Computed values

| Crystal | System | Functional | Remark | High-temperature end of the ALD window for a scan from 50 to 400 °C [°C] |
|---|---|---|---|---|
| thermal atomic layer deposition of molybdenum on Mo(111) from Mo(ethylbenzene)2 with O$_{3}$ as the co-reactant | doses: 10 Pa for 2 s then 100 Pa for 10 s, with 5 s purges, PhEt: ethylbenzene | a mean-field microkinetic model on rev-vdW-DF2 (worse than guessing on published processes) | this model missed its lab check; the growth of metal is probably false, as such processes give oxides; the precursor already loosens a ligand as it lands; the model has no sink for the precursor's carbon, so any that stays limits growth; no sign that the precursor is stable; saturation is unsure, as dense layers rebuild the surface; rests on which adsorbates are assumed to crowd each other; the precursor may go on decomposing, so the real window may end far lower; the film may be impure; by-products leave only because the model's crowding weakens their binding; near this end, growth that counts as self-limited may still rise with the dose | 400 |
| thermal ALD of Rh on Rh(211) from Rh(EtCp)(chd), then O2 | doses: 10 Pa for 2 s then 100 Pa for 10 s, with 5 s purges, chd: 1,3-cyclohexadiene | a mean-field microkinetic model on RPBE//rev-vdW-DF2 (worse than guessing on published processes) | this model missed its lab check; every site acts as a step edge in the model; the precursor already loosens a ligand as it lands; the model has no sink for the precursor's carbon, so any that stays limits growth; no sign that the precursor is stable; crowding rests on a rough rule; saturation is unsure, as dense layers rebuild the surface; near this end, growth that counts as self-limited may still rise with the dose | 175 |